Calculated properties

With r²SCAN, we obtain for a Zn atom (bonded to 4 O; 3.61 Å from the defect) at an O vacancy holding two H (charge 0; as two H on metals; the missing O was bonded to 1 Ga and 2 Zn; nearest metals Zn at 1.5 Å, Zn at 2.7 Å, Zn at 2.8 Å, Zn at 3.5 Å and Ga at 3.5 Å) in non-crystalline InGaZnO4 (remark: not checked against measurements; a learned potential made the glass; the structure isn't a minimum in HSE06; includes a lasting rearrangement of the glass; with the core hole its sign may differ) an initial-state Zn 1s binding energy relative to the average for zinc in the defect-free film of -0.03 eV and a Zn 1s BE shift (initial state only, same atom, defective minus pristine) of 0.49 eV.